First-principles data

[DFT-HSE06] an O vacancy with added 2 H near the interface of amorphous HfO2 on amorphous In2O3, 2.0 Å into the amorphous HfO2 from interface 1 (remark: one site in one model; one charge is only metastable; the passivant doesn't stay bonded at the defect; this method missed its lab check): trap energy ET − EV for the +4/+2 transition, with respect to the a-In2O3 valence band = 2.99 eV